Computed values

When BeSO4 (space group F-43m) is calculated with revPBE (remark: doubtful), the hole effective mass mh* harmonically averaged over directions is 1.501 mₑ.
When KCuTiN2 (space group P-4m2) is calculated with PBE, the hole effective mass mh* harmonically averaged over directions is 1.467 mₑ.
We ran r2SCAN on wolframite-type MgWO4 (space group P2/c) (-3% biaxial strain in the (010) plane, other dimensions held) (remark: doubtful) and found that its hole effective mass mh* harmonically averaged over directions is 1.491 mₑ.
When vacancy-ordered double perovskite Cs2PtCl6 (space group Fm-3m) (+0.75% biaxial strain in the (001) plane) is calculated with WC (remark: doubtful), the hole effective mass mh* harmonically averaged over directions is 3.308 mₑ.